compound & case & method & remark & surface energy (mean of both faces, relative to the equally strained crystal) [J/m^2] & energy relative to the unstrained bulk monoclinic (P21/c) phase [meV per cation] & magnitude of the vacuum-level step across the film [eV] \\
\hline
antipolar o-Hf$_{0.5}$Zr$_{0.5}$O$_2$ (100) film (Pbca, freestanding, 6 cation layers thick) & Miller indices referred to a 10.0 × 5.2 × 5.1 Å cell, alternating Hf and Zr planes, under +3% biaxial strain, clean surfaces & r2SCAN on r2SCAN+rVV10 geometries & not checked against measurements; it may have no barrier to the lower form; only metastable & 1.79 & 631.0 & 0.00 \\